| Compound | Space group | Method | Result |
|---|---|---|---|
| a-Sb31Se69 | - | r2SCAN+rVV10 | density ρ 4.924 g/cm3; mean coordination number ⟨r⟩ 2.360; average bond distance 2.574 angstrom |
| amorphous Sb10Te90 | - | r2SCAN+rVV10 | density ρ 5.688 g/cm3; average bond distance 2.834 angstrom |
| CoP2O7 | P21 | r2SCAN+U | density ρ 3.36 g/cm3 |
| a-As24Te76 | - | r2SCAN+rVV10 | density ρ 5.385 g/cm3 |